Computed values

- near-interface Si DB (three O back bonds) in nitrided SiO2 on Si(001), 5.9 Å into the a-SiO2 from interface 1: HISS (remark: one site in one model; one charge is only metastable; the same calculation in HSE06 missed its lab check) E_t − E_v (0/-1), Si 2.24 eV